DFT results

PBEsol run on IrPtGeSi [Pmn2₁], +1% uniaxial strain along [010] finished: longest Pt–neighbour distance in the first coordination sphere = 3.001 Å, mean lateral strain ε_lat = -0.320 %
HSE06 run on SnAl₂Ga₂O₈ [C2/m], +2% biaxial strain in the (100) plane finished: calculated minimum vertical band gap = 4.573 eV